Simulation summary

Task: estimate the TM result for the V_Y (q = 0) defect (12-fold site) in Y5AgCu2 (I4/mcm) (32 atoms per supercell, pure elements as reference) (remark: doubtful: it includes the strain energy of another functional's geometry).
Answer: formation energy 2.23 eV

Q: What does hybrid DFT (HSE06) give for the V_Al (q = 0) defect (site 4 of 4) in InGaAl4P6 (P3m1) (48 atoms per supercell, pure elements as reference) (remark: doubtful: it includes the strain energy of another functional's geometry)?
A: The formation energy is 5.58 eV.

Task: estimate the OFR2 result for a neutral Ag vacancy in Ag2Ga2STe3 (C2) (32-atom cell, from the pure elements) (remark: doubtful: it includes the strain energy of another functional's geometry).
Answer: formation energy 0.80 eV

Q: What does DFT (PBEsol) give for a neutral Te vacancy (site 5 of 6) in CdZn5Te6 (P3m1) (36-atom cell, from the pure elements)?
A: The formation energy is 3.05 eV.

Task: estimate the r2SCAN+rVV10 result for a neutral O interstitial in In7AlP8 (Fmm2) (32-atom cell, from the pure elements).
Answer: formation energy -2.27 eV

Task: estimate the r2SCAN+SOC result for the Ge_i (q = 0) defect in Y2Zn6Ge3 (P31m) (33 atoms per supercell, pure elements as reference) (remark: doubtful: it includes the strain energy of another functional's geometry).
Answer: formation energy 2.95 eV

Task: estimate the AM05 result for the B_i (q = 0) defect in NiSb2 (Pa-3) (24-atom host supercell, Ni-rich regime) (remark: doubtful: it includes the strain energy of another functional's geometry).
Answer: formation energy 1.49 eV

Q: What does hybrid DFT (HSE06) give for a neutral Sc interstitial in ScPt2Zn (P63/mmc) (32-atom cell, from the pure elements) (remark: doubtful: it includes the strain energy of another functional's geometry)?
A: The formation energy is -1.44 eV.

Task: estimate the DFT-LDA result for the Se_In (q = 0) defect (next to 4 Se) in CuIn5S4Se4 (P-42m) (28 atoms per supercell, pure elements as reference) (remark: doubtful: it includes the strain energy of another functional's geometry).
Answer: formation energy 2.66 eV

Q: What does MACE-MPA-0 (machine-learned potential) give for the V_Mn (q = 0) defect (11-fold site) in CaMn6As4 (P-6m2) (33 atoms per supercell, pure elements as reference) (remark: not the ground state)?
A: The formation energy is 0.92 eV.

Task: estimate the HSE06+D3(BJ) result for the V_Te (q = 0) defect (next to 3 Ga) in InGa2TeSe2 (P1) (36 atoms per supercell, pure elements as reference) (remark: doubtful: it includes the strain energy of another functional's geometry).
Answer: formation energy 2.64 eV

Task: estimate the TM result for a neutral La vacancy (3-fold site) in La8SiSb5 (I-4) (28-atom cell, from the pure elements) (remark: doubtful: it includes the strain energy of another functional's geometry).
Answer: formation energy 2.55 eV

Q: What does r2SCAN+SOC give for the V_Pt (q = 0) defect in SrPtZn (P4/nmm) (24 atoms per supercell, pure elements as reference)?
A: The formation energy is 2.29 eV.

Task: estimate the hybrid DFT (HSE06) result for a neutral H interstitial in Ca5Ge3H (I4/mcm) (36-atom cell, from the pure elements) (remark: doubtful: it includes the strain energy of another functional's geometry).
Answer: formation energy -0.27 eV

Task: estimate the PET-MAD-S 1.6 (machine-learned potential) result for a neutral Sb vacancy in HfZrCSb (P63mc) (32-atom cell, from the pure elements).
Answer: formation energy 2.10 eV

Q: What does PET-OMAD-S (machine-learned potential) give for a neutral La interstitial in SrLa2AlO (P4/mmm) (30-atom cell, from the pure elements)?
A: The formation energy is 1.10 eV.

Q: What does BLYP give for the Al_Y (q = 0) defect in YCuZnAl2 (I4mm) (25 atoms per supercell, pure elements as reference) (remark: doubtful: it includes the strain energy of another functional's geometry)?
A: The formation energy is 2.79 eV.

Q: What does DFT (PBEsol) give for a neutral Ca vacancy in Ca2Pt3Zn (R-3m) (24-atom cell, from the pure elements)?
A: The formation energy is 2.37 eV.

Q: What does SevenNet-0 (machine-learned potential) give for a neutral Ta vacancy in Ti3TaC (C2/m) (30-atom cell, from the pure elements)?
A: The formation energy is 2.02 eV.

Task: estimate the rev-vdW-DF2 result for the Si_Ge (q = 0) defect (site 1 of 7) in Sn3Ge7Si6 (Cm) (48 atoms per supercell, pure elements as reference) (remark: doubtful: it includes the strain energy of another functional's geometry).
Answer: formation energy 0.04 eV

Q: What does SevenNet-l3i5 (machine-learned potential) give for a neutral Pt vacancy in MgSc2Pt2 (P4/mbm) (30-atom cell, from the pure elements)?
A: The formation energy is 2.55 eV.

Q: What does SevenNet-l3i5 (machine-learned potential) give for a neutral O vacancy (site 1 of 7) in Cd2P2O7 (P-1) (44-atom cell, from the pure elements)?
A: The formation energy is 3.98 eV.

Task: estimate the hybrid DFT (HSE06) result for the Li_i (q = 0) defect in Mg3VO4 (P2/c) (32 atoms per supercell, pure elements as reference) (remark: doubtful: it includes the strain energy of another functional's geometry).
Answer: formation energy 6.08 eV

Task: estimate the hybrid DFT (HSE06) result for the V_Si (q = 0) defect in Y2SiSe (P4/mmm) (32 atoms per supercell, pure elements as reference) (remark: doubtful: it includes the strain energy of another functional's geometry).
Answer: formation energy 1.65 eV

Task: estimate the PET-OMAD-S (machine-learned potential) result for the V_Sb (q = 0) defect in La5Pb3Sb (P6_3/mcm) (36 atoms per supercell, pure elements as reference).
Answer: formation energy 1.97 eV

Q: What does DFT (r2SCAN) give for a neutral Mo vacancy (site 1 of 4) in MoO3 (P1) (32-atom cell, Mo-rich) (remark: doubtful)?
A: The formation energy is 11.35 eV.

Task: estimate the DFT (r2SCAN) result for a neutral Mo-on-Sb antisite in HfMoSb (I4/mmm) (30-atom cell, from the pure elements).
Answer: formation energy 3.44 eV

Q: What does hybrid DFT (HSE06) give for the V_Y (q = 0) defect in YPd7 (Fm-3m) (32-atom host supercell, Pd-rich regime) (remark: doubtful: it includes the strain energy of another functional's geometry)?
A: The formation energy is 0.72 eV.

Task: estimate the DFT (PBEsol) result for the V_Sn (q = 0) defect in Au3InSnBi (R3) (24 atoms per supercell, pure elements as reference).
Answer: formation energy 1.11 eV

Task: estimate the PET-MAD-S 1.6 (machine-learned potential) result for the Cu_Rh (q = 0) defect (8-fold site) in Rh3CuAl2 (P4/mmm) (24 atoms per supercell, pure elements as reference).
Answer: formation energy 0.60 eV

Q: What does OFR2 give for a neutral Pt vacancy (next to 5 Ni and 7 Pt) in Pt7Ni5 (P2/m) (24-atom cell, Pt-rich) (remark: doubtful: it includes the strain energy of another functional's geometry)?
A: The formation energy is 1.48 eV.

Q: What does DFT (PBEsol) give for the V_Au (q = 0) defect (next to 9 Au and 1 Cu) in SrAu11Cu (P-1) (26 atoms per supercell, pure elements as reference)?
A: The formation energy is 0.87 eV.